Simulation summary

- SrLa2Cu6 (space group P6/mmm), (10-10) surface, 6.4 Å film: AM05 work function 2.86 eV
- MgRh2Zn2(1 0 0) surface (space group P4/mbm), thickness t = 13.8 Å: hybrid DFT (HSE06) work function 4.15 eV
- BaIrIn2(0 0 1) surface (space group Cmcm), thickness t = 4.0 Å: BEEF-vdW work function 3.54 eV
- La2AlSi(0 1 0) surface (space group Pmc21), thickness t = 6.1 Å: DFT-PBEsol work function 3.28 eV
- Sn5S6Se4, nitrogen atom occupying a sulfur lattice site (site 2 of 3) in a sheet, 1 of 12 replaced: DFT-PBEsol (remark: doubtful: the cell isn't fully relaxed) work function 6.09 eV
- Sc5Fe(1 0 0) surface (space group C2/m), thickness t = 15.3 Å: DFT (r2SCAN) work function 3.10 eV
- Fe2Ni3Cu (space group P4/mmm), (110) surface, 7.0 Å film: hybrid DFT (HSE06) (remark: doubtful: the run may have ended in a false, metastable or unconverged electronic or spin state) work function 4.32 eV
- Ru2GeSi (space group P21), (100) surface, 9.5 Å film: DFT-PBEsol work function 4.68 eV
- Ni3Ge4(0 0 1) surface (space group C2/m), thickness t = 4.7 Å: DFT-PBEsol work function 4.59 eV
- Sc5Ni4Zn(1 0 1) surface (space group P4/mmm), thickness t = 12.4 Å: TASK work function 3.23 eV
- FeCo3Ge(0 0 1) surface (space group Cmcm), thickness t = 4.0 Å: hybrid DFT (HSE06) work function 4.30 eV
- tantalum disulphide, nanosheet: HISS work function 5.24 eV
- La2O(1 1 0) surface (space group P4/mmm), thickness t = 10.2 Å: BLYP work function 1.20 eV
- Mo3N2(10-11) surface (space group R-3m), thickness t = 9.8 Å: hybrid DFT (HSE06) work function 4.43 eV
- Pd4AuSn(1 1 0) surface (space group C2/m), thickness t = 14.2 Å: HISS work function 4.73 eV
- Pt3Au(1 1 0) surface (space group Pmmm), thickness t = 4.6 Å: AM05 work function 5.62 eV
- Ag3Zn4Al4(1 0 0) surface (space group P-1), thickness t = 9.4 Å: DFT (r2SCAN) work function 4.36 eV
- La2Pd4P3 (space group I-4m2), (100) surface, 8.3 Å film: r2SCAN+SOC work function 3.93 eV
- La2Rh2Au(1 1 0) surface (space group Cmmm), thickness t = 11.4 Å: WC work function 2.11 eV
- Cr5Fe3(0 1 0) surface (space group Cmmm), thickness t = 3.9 Å: DFT (r2SCAN) (remark: doubtful: the cells may be in different spin or electronic states, so their differences needn't come from the stated change) work function 4.76 eV
- GaSnBi, (110) film, about 12 Å thick, with Zn for the outermost Ga: hybrid DFT (HSE06) work function 4.14 eV
- Mg5Pd6Sn(0 0 1) surface (space group P2/m), thickness t = 13.2 Å: HSE03 work function 4.11 eV
- Ta4Nb3 (space group R-3m), (0001) surface, 13.2 Å film: DFT-PBEsol work function 3.99 eV
- Mg5Pt6Al(0 0 1) surface (space group Immm), thickness t = 18.7 Å: DFT (r2SCAN) work function 4.16 eV
- MnFe2Ni3 (space group Amm2), (010) surface, 3.4 Å film: DFT-PBEsol work function 4.48 eV
- Co5Se8 (space group F-43m), (001) surface, 9.7 Å film: DFT (LDA) work function 5.27 eV
- iridium diphosphide(0 1 0) surface (space group P21/c), thickness t = 8.7 Å: DFT-PBEsol work function 5.17 eV
- SnBiSbTe4, neutral tellurium on the antimony site in a sheet, supercell size: 28 atoms: BLYP (remark: doubtful) work function 4.40 eV
- Y8Al (space group I4/mmm), (101) surface, 8.7 Å film: DFT (r2SCAN) work function 2.97 eV
- Y2NiP (space group Amm2), (110) surface, 8.3 Å film: MGGAC work function 3.09 eV
- W3Mo(1 0 0) surface (space group P4/nmm), thickness t = 4.7 Å: DFT-PBEsol work function 4.09 eV
- ScTiSi(0 0 1) surface (space group P4/nmm), thickness t = 7.2 Å: optPBE-vdW work function 3.32 eV